solid Os(cod)(C6H4F2) (C6H4F2 has SMILES Fc1ccc(F)cc1), molecular crystal, space group P212121, 4 formula units per primitive cell, hypothetical packing copied from the Ru analogue; rev-vdW-DF2; mean Os-C bond length: 2.214 Å; shortest intermolecular C-H contact: 2.59 Å; shortest intermolecular F-H contact: 2.36 Å; shortest intermolecular H-H contact: 2.11 Å